HSE06 predicts that interstitial Cr in cubic BAs (F-43m) (neutral) (remark: from a small supercell, whose images affect the defect strongly) has a distance from Cr to B (the 4 nearest B) of 2.09 Å, a stretching force constant between Cr and B (the 4 nearest B) of 3.3 eV/Å², a distance from Cr to As (the 6 nearest As) of 2.48 Å and a stretching force constant between Cr and As (the 6 nearest As) of 6.8 eV/Å².